Q: What does DFT-PBEsol give for the (001) facet of BaIr2 (P4332) (5.0 Å film)?
A: The surface formation energy is 1.5 J/m^2.

Q: What does MS-PBEl give for a Mo-for-Zr substitution (Mo_Zr) in Hf3Zr3IrSb2 (P31m) (1 in 9)?
A: The DOS within ~0.4 eV of EF is 0.695 states/eV per atom.

Q: What does rev-vdW-DF2 give for the (110) facet of Ba4PoI4 (C2/m) (9.2 Å film)?
A: The CBM depth below vacuum is 2.7 eV.

Q: What does BLYP give for the (110) facet of Ti3RhZn2 (P4mm) (8.8 Å film)?
A: The DOS within ~0.2 eV of EF is 1.044 states/eV per atom.

Task: estimate the DFT-HSE06 result for the (001) facet of ZrS2 (Fd-3m) (5.1 Å film).
Answer: average nearest-neighbour interatomic distance 2.432 Å, extent of the slab's atomic coordinates along the surface normal 2.923 Å and shortest interatomic distance 2.426 Å

Task: estimate the HSEsol result for the (100) surface of Tl2HSBr (P21/m) (12.0 Å film).
Answer: CBM depth below vacuum 2.8 eV

Q: What does r2SCAN+rVV10+SOC give for Pt2Cu5Ge (Pbam)?
A: The DOS within ~0.4 eV of EF is 0.330 states/eV per atom.

Task: estimate the DFT-r2SCAN result for neutral antisite Si on the Ti sublattice (Si_Ti) (next to 3 Ni, 7 Si and 2 Ti) in HfTi3Ni3Si5 (Pm) (24-atom cell, from the pure elements) (remark: doubtful: a reported test of magnetic order or of stability may not show what is said of it).
Answer: E_f -0.1 eV

Q: What does MS1 give for Zr5Si3 (Fmmm)?
A: The DOS within ~0.4 eV of EF is 0.912 states/eV per atom.

Q: What does optB88-vdW give for Sr2LaRh4Sb3 (P-4m2)?
A: The DOS within ~0.4 eV of EF is 0.674 states/eV per atom.

Q: What does r2SCAN+SOC give for the (11-20) surface of ScAuGa (P63/mmc) (4.4 Å film)?
A: The work function Φ is 4.3 eV.

Task: estimate the DFT-r2SCAN result for Cu2Au2InSb (Imm2).
Answer: density 11.63 g/cm^3, average nearest-neighbour interatomic distance 2.711 Å, cell parameter a 5.430 Å, b lattice parameter 5.638 Å, lattice parameter c 7.068 Å and mean nearest-neighbour (NN) distance of copper for a coordination number of 6 2.663 Å

Q: What does DFT-PBEsol give for PtNi5Al6 (Cmmm)?
A: The average volume per atom is 12 Å³/atom.

Q: What does vdW-DF3-opt2 give for a Pb-for-Sc substitution (Pb_Sc) in BaSc2Te4 (Cmcm) (1 in 8) (remark: doubtful: it includes the strain energy of another functional's geometry)?
A: The substitution energy E_sub is 2.9 eV.

Q: What does DFT-r2SCAN give for a (100) film of HfPtPd2 (about 10 Å thick ({110} on the underlying tetragonal axes), with Cu for the outermost Pd)?
A: The work function Φ is 4.2 eV.

Task: estimate the HSE03 result for the (110) facet of Au8Ge (I4/mmm) (18.5 Å film).
Answer: DOS within ~0.2 eV of EF 0.299 states/eV per atom

Q: What does DFT-r2SCAN give for the (11-20) facet of BeCdSSe (P3m1) (5.7 Å film)?
A: The calculated bandgap is 2.5 eV.

Task: estimate the DFT (LDA) result for Mn4RhAu3Sb4 (P-43m) (remark: doubtful: it includes the strain energy of another functional's geometry).
Answer: excess enthalpy over a mechanical mixture of F-43m MnRhSb and F-43m MnAuSb -34.4 meV per atom

Q: What does DFT-HSE06 give for the (100) facet of CsK2AsO4 (I-42m) (12.7 Å film)?
A: The calculated bandgap is 4.4 eV.

Task: estimate the HISS result for Hf6CN2 (P-31m).
Answer: calculated bandgap 0.0 eV

Q: What does DFT-r2SCAN give for a neutral Ta vacancy defect (Vac_Ta) in Ta3Mo5 (Im-3m) (32-atom cell)?
A: The DOS within ~0.4 eV of EF is 0.681 states/eV per atom.

Task: estimate the HSE06+D3(BJ) result for a sheet of Be2H3BO5 (P1) (1 layer) (remark: doubtful).
Answer: CBM depth below vacuum 0.7 eV

Task: estimate the DFT-r2SCAN result for the (100) surface of Ca2Sc2Sb2P (I4/mmm) (7.2 Å film).
Answer: average nearest-neighbour interatomic distance 2.759 Å, extent of the slab's atomic coordinates along the surface normal 5.458 Å and shortest interatomic distance 2.439 Å

Task: estimate the DFT-r2SCAN result for a Pb-for-Ag substitution (Pb_Ag) in a sheet of Ag2HfCl6 (1 in 8).
Answer: cell parameter a 6.829 Å, vertical height h between the lowest and highest atoms 2.889 Å, mean dopant-site bond length (CN = 6) 2.883 Å and relative variation of the area per atom 3.019 %

Task: estimate the DFT-HSE06 result for an Au-for-Mg substitution (Au_Mg) in SrMg2H6 (P4/mmm) (1 in 8) (remark: doubtful).
Answer: calculated widest gap in the density of states around EF 0.538 eV

Q: What does ωB97X give for a Ga-for-B substitution (Ga_B) (site 6 of 6) in B6As5Sb (Pm) (1 in 24)?
A: The calculated widest gap in the density of states around EF is 5.774 eV and the calculated energy of the lowest unoccupied state relative to the highest occupied state is 5.774 eV.

Q: What does DFT-HSE06 give for CdZn3Se3Te (Imm2)?
A: The calculated bandgap is 1.5 eV.

Q: What does PBEsol+DMFT give for an In-for-vanadium substitution (In_V) in Hf2VTe6 (P-1) (1 in 4)?
A: The maximum long-time d-shell magnetic moment in the paramagnetic phase is 1.944 Bohr magnetons and the maximum short-time (τ = 0) d-shell moment is 2.502 Bohr magnetons.

Task: estimate the optB88-vdW result for the (110) surface of TiSnS2Se2 (Imm2) (10.2 Å film).
Answer: CBM depth below vacuum 5.4 eV

Q: What does DFT-PBEsol give for a Pd-for-Pt substitution (Pd_Pt) in Nb2Mn3Pt (R-3m) (1 in 4)?
A: The substitution energy E_sub is 0.8 eV.

Task: estimate the optB88-vdW result for the (100) facet of In2Ga2BAs5 (I-4m2) (4.0 Å film) (remark: doubtful: it includes the strain energy of another functional's geometry).
Answer: surface formation energy 0.5 J/m^2

Task: estimate the HSE06+D3 result for a sheet of Ga4SeS3 (C2/m) (1 layer).
Answer: calculated bandgap 3.3 eV